PBEsol0 predicts that BInNP (P3m1, #156) (P = 2.5 GPa) has a theoretical smallest direct gap of 1.467 eV.
DFT-LDA gives ScPd2Zn (P4/mmm) a density of states within about 0.2 eV of the Fermi level of 0.633 states/eV per atom and a mean Fermi velocity of 3.754 10⁵ m/s.